Calculated properties

## Pt2SnBi in P-6m2, (11-20) surface, 4.2 Å film
SevenNet-l3i5 (machine-learned potential) results
surface energy per unit area: 0.4 J m-2

## ordered Mg0.25Cd0.75S0.25Te0.75 in P3m1, No. 156, (11-20) surface plane, 4.5 Å thick film
DFT-r2SCAN results
surface energy per unit area: 0.2 J m-2

## CaHgBr2 in R-3m, No. 166, (11-20) surface plane, 6.2 Å thick film
DFT-HSE06 results
remark: doubtful: it includes the strain energy of another functional's geometry
surface energy per unit area: 0.2 J m-2

## ScTiNi in Pnma, No. 62, (001) surface plane, 3.7 Å thick film
PET-OMat-S (machine-learned potential) results
surface energy per unit area: 1.4 J m-2

## CsLiSeO4 in F-43m, No. 216, (110) surface plane, 11.5 Å thick film
MACE-MPA-0 (machine-learned potential) results
surface energy per unit area: 0.3 J m-2

## BaAuSbSe3 in P21/m, No. 11, (010) surface plane, 8.1 Å thick film
PET-MAD-S 1.6 (machine-learned potential) results
surface energy per unit area: 0.2 J m-2

## Cs2RbGaF6 in Fm-3m, No. 225, (110) surface plane, 12.9 Å thick film
DFT-HSE06 results
surface energy per unit area: 0.3 J m-2

## ordered Zr0.75Ti0.25N in I4/mmm, No. 139, (100) surface plane, 11.2 Å thick film
optB88-vdW results
remark: doubtful: it includes the strain energy of another functional's geometry
surface energy per unit area: 1.7 J m-2

## MnNi4Ge in C2/m, No. 12, (100) surface plane, 3.7 Å thick film
HSEsol results
remark: doubtful: it includes the strain energy of another functional's geometry
surface energy per unit area: 2.0 J m-2

## IrPdSi2 in Pmc21, No. 26, (010) surface plane, 12.1 Å thick film
DFT-HSE06 results
remark: doubtful: it includes the strain energy of another functional's geometry
surface energy per unit area: 1.9 J m-2

## Ti8ZnSb2 in C2/m, No. 12, (100) surface plane, 13.5 Å thick film
DFT (LDA) results
remark: doubtful: it includes the strain energy of another functional's geometry
surface energy per unit area: 1.6 J m-2

## RuIr5 in P4/mmm, No. 123, (110) surface plane, 7.6 Å thick film
DFT (LDA) results
remark: doubtful: it includes the strain energy of another functional's geometry
surface energy per unit area: 3.9 J m-2

## ZrNiGe in P63mc, (10-10) surface, 10.6 Å film
DFT-r2SCAN results
surface energy per unit area: 2.4 J m-2

## MgGa2SiAs4 in I-42m, No. 121, (100) surface plane, 5.8 Å thick film
DFT-PBEsol results
surface energy per unit area: 0.9 J m-2

## ordered In0.25Al0.75As in P3m1, No. 156, (11-20) surface plane, 4.1 Å thick film
PET-OMat-S (machine-learned potential) results
surface energy per unit area: 0.5 J m-2

## LuIrSn in P-62m, (10-10) surface, 19.3 Å film
DFT-r2SCAN results
surface energy per unit area: 1.6 J m-2

## orthorhombic PdSn, (110) surface plane, 8.3 Å thick film
PET-MAD-S 1.6 (machine-learned potential) results
surface energy per unit area: 1.1 J m-2

## LaCoPdP2 in P4/nmm, No. 129, (110) surface plane, 6.2 Å thick film
PET-OMat-S (machine-learned potential) results
surface energy per unit area: 1.1 J m-2

## Mn2Fe3Pt2Ni3 in P4mm, (110) surface, 7.3 Å film
MACE-MPA-0 (machine-learned potential) results
remark: not the ground state
surface energy per unit area: 2.0 J m-2

## SrMg2Au in Cmcm, No. 63, (110) surface plane, 4.1 Å thick film
DFT-PBEsol results
surface energy per unit area: 0.7 J m-2

## Ni2CuAl2 in P3m1, No. 156, (11-20) surface plane, 5.9 Å thick film
DFT-PBEsol results
surface energy per unit area: 1.8 J m-2

## Sc4PdNi2Zn in R-3m, No. 166, (10-10) surface plane, 3.9 Å thick film
DFT-PBEsol results
surface energy per unit area: 1.5 J m-2

## BaNi2Ge in P63/mmc, No. 194, (10-10) surface plane, 3.6 Å thick film
PET-OMat-S (machine-learned potential) results
surface energy per unit area: 1.2 J m-2

## YAu2Ga2 in P4/nmm, (100) surface, 10.6 Å film
DFT-r2SCAN results
surface energy per unit area: 1.1 J m-2